DFT results

formula	space group	system	theory	result
AsFeMn (10-10)	P-62m	t_film = 10.7 Å	DFT-PBEsol	WF 4.3 eV
As2Ca (010)	Pnma	t_film = 3.8 Å	DFT (LDA)	EA 4.2 eV